Compound & System & Method & Shortest intracluster Cu–Cu distance [Å] & Minimum distance to surface H atoms [Å] & Cluster charge by Bader (QTAIM) partitioning [e] & Σm_Hirshfeld over the cluster atoms (spin only) [μ_B] & Cluster–support adhesion energy, E_adh (gas-phase cluster fixed in the adsorbed geometry as reference, positive for binding) [eV] \\
\hline
Cu_6 on Si(111):CH3, one CH3 per outermost Si atom & lowest-energy 3D or upright configuration & r2SCAN+rVV10 & 2.28 & 1.84 & 0.01 & 0.0 & 1.22 \\